{"formula": "C3 Hf1 N1 Ti3", "sg": "Amm2, #38", "xc": "DFT-r2SCAN", "electron-phonon coupling constant λ": 0.383, "electrons' mean free path at 300 K [nm]": 9.338}
{"formula": "Nb1 Si6 W2", "sg": "C222, #21", "xc": "DFT-r2SCAN", "electron-phonon coupling constant λ": 0.287, "electrons' mean free path at 300 K [nm]": 8.238}
{"formula": "Ca1 Cu1", "sg": "Pm-3m, #221", "xc": "DFT-PBEsol", "remark": "doubtful: two programs disagree under PBEsol", "electron-phonon coupling constant λ": 0.419}
{"formula": "Ni1 Rh1 Sc1 Y1", "sg": "F-43m, #216", "xc": "DFT-r2SCAN", "electron-phonon coupling constant λ": 0.230, "electrons' mean free path at 300 K [nm]": 11.94}